Calculated properties

## WSSe (Pnnm)
r2SCAN+D3(BJ) results
median optical transition energy E_med: 4.520 eV

## La2W3O12 (C2/c)
GGA-PBEsol results
median optical transition energy E_med: 7.699 eV

## ullmannite-type IrBiSe
r²SCAN results
median optical transition energy E_med: 2.800 eV

## AlB4P3Sb2 (R3m)
HSE06 results
median optical transition energy E_med: 5.692 eV